According to r²SCAN, La₃Pd₄Si₄ (Immm, orthorhombic) has a SC transition temperature (mu star = 0.10) of 5.4 K and a SC transition temperature (mu star = 0.16) of 2.9 K.
According to r²SCAN, BaCuSn2 (Cmcm) has a SC transition temperature (mu star = 0.10) of 0.92 K and a SC transition temperature (mu star = 0.16) of 0.23 K.
At the PBEsol + spin-orbit coupling level, Ba₂PtCu (R3m, rhombohedral) shows a SC transition temperature (mu star = 0.10) of 0.13 K and a SC transition temperature (mu star = 0.16) of 0.00 K.
At the r²SCAN level, TaNb₂Sn (P4₂/mmc, tetragonal) shows a SC transition temperature (mu star = 0.10) of 16 K and a SC transition temperature (mu star = 0.16) of 12 K.